First-principles data

| compound | symmetry | case | theory | result |
|---|---|---|---|---|
| Bi2ThCa(1 1 0) surface | No. 123 | - | DFT (r2SCAN) | surface energy per unit area 0.48 J/m2 |
| Pt2Si3 | Pnma | - | DFT (r2SCAN) | magnetic moment per atom 0.00 μB per atom |
| Al4Cu2Ni3Ge2(0001) surface | No. 164 | no spin | DFT (r2SCAN) | surface energy per unit area 0.20 J/m2 |
| NbSnCrO6 | No. 102 | - | DFT (r2SCAN) | bulk modulus B0 221 GPa |
| Sn2TiZrO6 | No. 146 | - | DFT (r2SCAN) | bulk modulus B0 31 GPa |
| Ga2PtFe(1 0 0) surface | No. 4 | slab: large | DFT (r2SCAN) | H adsorption energy (r2SCAN) -0.23 eV; CO adsorption energy (r2SCAN) -1.04 eV; r2SCAN adsorption energy of H relative to that of CO 0.81 eV |
| Fe6Ti2HfSi3 | No. 71 | - | r2SCAN+rVV10 | shear elastic modulus 162 GPa; Young modulus 399 GPa |
| AlInSe3 | No. 169 | - | r2SCAN+rVV10 | volumetric mass density 4.73 g cm⁻³; ΔE vs. competing phases -13 meV atom⁻¹; cohesive energy of the solid 3.74 eV atom⁻¹ |
| NbZr4Ge3 | No. 140 | - | DFT (r2SCAN) | shear elastic modulus 67 GPa; Young modulus 174 GPa |
| CdSHBr(11-20) surface | No. 186 | - | r2SCAN+rVV10 | surface energy per unit area 0.31 J/m2 |
| Ni6V2O9 | P-31c | - | PBE0 | largest atomic magnetic moment 1.68 Bohr magnetons; spontaneous magnetization 0.00 T; ferromagnetic stabilization energy relative to the lowest competing magnetic order -40 meV per magnetic atom |
| Cs3Li2CuTe3 | Cmme | - | r2SCAN+rVV10 | bulk modulus B0 19 GPa |